Simulation summary

F bound to the Si vacancy in TiSi<sub>2</sub> (titanium disilicide) [Cmcm] (most stable Si vacancy site, F with 3 Ti and 3 Si neighbors) was studied in r2SCAN, where its Bader charge on F equals -0.84 e and its F Bader volume equals 9.9 Å³.
Within r²SCAN on r²SCAN+rVV10 geometries, an F atom (bonded to C; one of 6 alike) of intact adsorbed hexafluoroacetylacetone (enol) on bare Rh(111) (coverage 1.01 per nm²) is found to have a ground-state partial charge on F from Bader analysis of -0.67 e, a QTAIM charge of F in the presence of the core hole, including the hole's charge of 0.04 e, an adsorbate's uptake of Bader electrons in response to core ionisation (overstates the charge transfer) of 0.49 and an initial-state F 1s CLS range over like atoms (max − min) of 0.68 eV.